[DFT-PBEsol] La2RhNiB2N2 [P-4m2]: volume = 13.1 Å³/atom